DFT results

| Formula | Space group | Case | Functional | Result |
|---|---|---|---|---|
| Co3 Ru1 | P-6m2, no. 187 | - | r²SCAN | maximum phonon frequency 282 1/cm; first moment of the normalized phonon density of states 185 1/cm; first-moment Debye temperature 356 K; max. phononic bandgap width 0 1/cm; zero-point energy (ZPE) 34.5 meV atom⁻¹ |
| Fe1 Ir1 Rh1 | I4mm, no. 107 | - | r²SCAN | main component V_zz of the EFG tensor at Ir 3.97 ×10²¹ V/m²; EFG asymmetry parameter η at the Ir site 0.28 |
| Mg1 Mn2 O6 Sn1 | R3, no. 146 | - | r2SCAN+U | root mean square atomic displacement (O, ∥ c, 298 K) 0.076 angstrom; u_rms,⊥c(O, 298 K) 0.072 angstrom |
| Au2 Na2 Te4 U1 | C2/m, no. 12 | 197Au Mössbauer spectrum | r2SCAN+rVV10 | QS(Au) 0.77 mm/s; main component V_zz of the EFG tensor at Au 7.13 ×10²¹ V/m²; EFG asymmetry parameter η at the Au site 0.31 |